DFT results

Calculations on Cr2Ta2C3 (C2/m) (+2% biaxial strain in the (010) plane) with hybrid DFT (HSE06) yield a N(E) within ~0.2 eV of E_F of 0.275 states/eV per atom, an energy relative to the unstrained structure of 15.49 meV atom⁻¹ and an average in-plane stress (tensile positive) of 11.22 GPa.